crystal	space group	functional	remark	formation energy referenced to the Pmn21 phases of Ag2FeSnSe4 and Ag2FeSnS4 [meV/atom]
Ag2FeSnSeS3	Pmn21	DFT (r2SCAN)	not the ground state; doubtful: it includes the strain energy of another functional's geometry	4.033